Computed values

## HCHO adsorbed on Al-terminated D023-ZrAl3(110)
detailed balance with unit sticking on optB88-vdW//rev-vdW-DF2 results
remark: the same calculation in rev-vdW-DF2 missed its lab check on binding energies
base-10 logarithm of the desorption rate constant in s⁻¹ at 200 °C: -3.1
base-10 logarithm of the desorption rate constant in s⁻¹ at 300 °C: 0.3
base-10 logarithm of the desorption rate constant in s⁻¹ at 400 °C: 2.6

## Ni₂Si (Pnma), Rh in solid solution, Δμi ≤ 0 and vacancy E_f ≥ 0 as the only bounds on the rich limits, no limits from other compounds
DFT (r2SCAN) results
remark: this method missed its lab check
equilibrium Ea for Ni-vacancy-assisted diffusion from the ground-state site, Ni-rich: 2.30 eV
equilibrium Ea for Ni-vacancy-assisted diffusion from the ground-state site, Si-rich: 1.51 eV

## monoclinic HfO₂(001)/amorphous SiO₂ stack, Si atom (bonded to 3 O at 1.60 to 1.64 Å and 1 N at 1.85 Å; bonded to the added N; 1.3 Å into the amorphous SiO2 from the interface) at an O vacancy with added N (charge +3; 0.6 Å into the amorphous SiO2 from the interface) in a stack
r²SCAN ΔSCF on HSE06 geometries results
remark: atoms' shifts narrowly missed their lab check; one small model of the interface; includes a wider rearrangement of the stack; atoms move off their sites; the atoms were relaxed in a higher electronic state; a final state kept from drawing electrons into an empty level; the frozen core made Si's shifts 12% too large in test molecules
Si 2p binding energy shift with respect to the same atom without the defect: 1.13 eV

## monoclinic Ga₂O₃, Ca_Ga–Gaᵢ center, defect charge +2, Ga sites with CN = 4 (host Ga–O 1.84–1.87 Å) and CN = 6 (host Ga–O 1.94–2.07 Å)
DFT (r2SCAN) results
remark: such values missed their lab check
O 1s EB(defective) − EB(pristine) in the initial-state picture for an atom 0.9 Å from the defect centre: 1.30 eV
oxygen 1s initial-state core-level shift (CLS) in binding energy with respect to the pristine crystal, for the one atom with the lower value among 2 inequivalent types 2.4 Å from the center of the defect: 0.89 eV
mean O 1s BE shift vs. defect-free bulk in the initial-state approximation (2 atoms 2.4 Å from the defect centre, higher-valued of 2 groups at this distance): 1.29 eV
mean initial-state O 1s binding energy shift of 2 atoms at 2.7 Å from the defect centre, relative to the pristine crystal: 0.51 eV
oxygen 1s initial-state chemical shift in binding energy, referenced to the perfect lattice and averaged over the 2 atoms in the lower-valued of 2 distinct sets lying 3.3 Å from the centre of the defect: 0.30 eV
O 1s BE(defective) − BE(pristine), initial state only, single atom, higher-valued of 2 kinds of site at 3.3 Å from the defect centre: 1.19 eV

## VSi₂ (P6₂22), fluorine interstitial migration
DFT (r2SCAN) results
remark: not checked against measurements; reaching this path from the most stable site may cost more
migration barrier for 3D diffusion without ZPE correction: 0.57 eV
Em (3D diffusion, with ZPE): 0.55 eV

## Ti₃SiC₂ (P6₃/mmc), zinc interstitial migration
PBEsol on r²SCAN geometries results
remark: not checked against measurements
in-plane migration barrier, (001) plane: 0.19 eV
upper bound on the migration barrier for three-dimensional diffusion: 7.32 eV
transition-state solution energy of Zn, highest saddle, vs. elemental bulk Zn: 1.47 eV

## O vacancy near the amorphous ZrO₂/amorphous SiO₂ interface, 1.3 Å deep in the a-ZrO₂ layer measured from interface 2, bonded to 3 Zr
TASK results
remark: one site in one model; the glass itself may hold the carrier; the defect moves or rebonds away from this site; a nearby site is lower; a lower state of another sort isn't counted; a lower structure may be missing; the same calculation in HSE06 missed its lab check
E(+2/0) − EV, with EV of amorphous ZrO₂: 4.06 eV

## Si monovacancy on the Si termination of MnP-type PdSi(001), ideal surface with the energetically preferred termination
DFT (r2SCAN) results
remark: not checked against measurements; its lowest form is 2 × Si vacancy plus Si adatom; a lower path may exist; a lower form of the defect may exist; may depend on the cell's size; may not be converged with the cell's size; this ideal face wouldn't be stable in equilibrium
attempt frequency ν0 (Vineyard) across [010]: 76 THz
imaginary frequency of the transition state across [010] (absolute value): 3.1 THz

## reaction Al(hfac)I* → AlI* + hfac* on Al/Cu-terminated η2-CuAl(001) (axes b < c < a), hfac: hexafluoroacetylacetonate
harmonic transition-state theory on rev-vdW-DF2 results
remark: this method missed its lab check on barriers; the barrier may be too low, as DFT didn't follow the whole path
log₁₀ of the forward rate constant kf (s⁻¹) at 200 °C: -3.7
log₁₀ of the forward rate constant kf (s⁻¹) at 300 °C: -0.7
log₁₀ of the forward rate constant kf (s⁻¹) at 400 °C: 1.4
log₁₀(k_−1/s⁻¹), reverse step, per site with θ = 1 for each reacting adsorbate, T = 300 °C: 5.8

## amorphous In-Zn mixed oxide with a molar In-to-Zn ratio of 1:3, O atom (bonded to 1 In and 3 Zn; 2.88 Å from the defect) at an O vacancy holding one H (charge +1; as H on metal; the missing O was bonded to 1 In and 3 Zn; nearest metals Zn at 1.8 Å, In at 2.1 Å, Zn at 2.5 Å, Zn at 2.6 Å and Zn at 2.9 Å)
HSE06 on r²SCAN geometries results
remark: such values missed their lab check; a learned potential made the glass
¹⁷O quadrupolar coupling constant C_Q: 2.68 MHz

## monoclinic HfO₂, Si_Hf–Ti_Hf center, charge -1, spin 1/2, about C1 symmetry, nucleus: Hf with 7 O at 2.06 to 2.24 Å, 3.34 Å from the atom with the most spin
DD-PBE0 on HSE06 geometries results
remark: hardly checked against measurements for such a metal; the isotropic part lacks core polarization
¹⁷⁷Hf isotropic hyperfine parameter a_iso: 4.71 MHz
dipolar ¹⁷⁷Hf hyperfine coupling constant T (A∥ = a_iso + 2T): -0.15 MHz

## monoclinic ZrO2 (P21/c), Cl on O's site next to Nb on Zr's site, charge +1, spin 1/2, on the O site with 3 Zr at a mean 2.09 Å, about C1 symmetry, nucleus: O with 1 Nb at 2.10 Å and 3 Zr at 2.17 to 2.27 Å, 2.1 Å from the atom with the most spin
hybrid DFT (HSE06) results
Fermi contact hyperfine coupling a_iso of ¹⁷O: -2.25 MHz
¹⁷O dipolar hyperfine coupling T (A∥ = a_iso + 2T): -3.71 MHz
¹⁷O quadrupole coupling constant: 1.03 MHz
EFG asymmetry (Vxx − Vyy)/Vzz: 0.31
Voronoi spin population of the atom: 0.025 electrons
Np↑ − Np↓ in the atom's PAW sphere: 0.006 electrons

## bare β-Si₃N₄ (0001) surface, As atom (bonded to 3 H, and to Si of the surface) of intact adsorbed AsH3, 0.67 nm⁻² coverage
r²SCAN+rVV10 results
remark: the surface is metastable, as it has a lower form; at best metastable, as a reacted form is lower
minimum bond distance r_min(As–H): 1.48 angstrom
distance from As to its farthest bonded H neighbor: 1.51 angstrom
interatomic distance of the As-Si bond (adsorbate to substrate): 2.43 angstrom
height relative to the topmost heavy atom of the surface before adsorption: 1.6 angstrom

## MgZnO₂ in space group Pmc2₁ with 1.56% Cl substitution on the O sublattice, 6.6×10²⁰ cm⁻³, ordered alloy, periodic array of neutral dopants, site beside 2 Mg and 2 Zn, at the undoped r2SCAN lattice, site symmetry m, no spin-orbit coupling
LAK on r²SCAN geometries results
remark: the same calculation in HSE06 missed its lab check; another form is close in energy, and other methods may prefer it
optical (conductivity) effective mass of electrons in the a direction (undoped host, RBA, same carrier density): 0.432 mₑ
electron optical effective mass along b from the rigid bands of the pristine host at equal carrier density: 0.449 mₑ
m*_opt ∥ c (undoped host, rigid bands, same n): 0.442 mₑ

## wurtzite GaN (P6₃mc), Si_Ga defect, net charge +1 e
r²SCAN + T-matrix results
remark: not checked against measurements; the defect's scattering is probably a little low; a charged defect's resonance can depend on the cell's size
lowest-lying phonon scattering resonance frequency, phase-shift derived, sharp or broad: 7.5 THz

## Si-site P complexed with H in the vicinity of the Si(001)–Si₃N₄ interface, d_int = 1.2 Å (in Si, from interface #1)
hybrid DFT (HSE06) results
remark: one site in one model; this method missed its lab check
(+2/0) charge transition level above the Si VBM: 0.25 eV